Simulation summary

Ga7N3As4 [No. 146], neutral gallium monovacancy (site 1 of 3), 42-atom cell by r²SCAN -> mean outward shift of the defect site's first shell of neighbours -0.388 Å, largest shift of a host atom 0.429 Å
PdAg3 [No. 59], neutral silver on the palladium site, 32-atom cell by r²SCAN -> mean outward shift of the defect site's first shell of neighbours 0.016 Å, largest shift of a host atom 0.018 Å